Calculated properties

formula; case; theory; remark; computed change in the band gap from the dopants' lattice strain alone [eV]
GaSb (F-43m) at a substitutional B doping level of 5.5×10²⁰ cm⁻³ (Ga-site dopant fraction x = 3.12%); periodically repeated neutral impurities, r2SCAN+rVV10 lattice of the pure host; DFT (r2SCAN); not checked against measurements; 0.100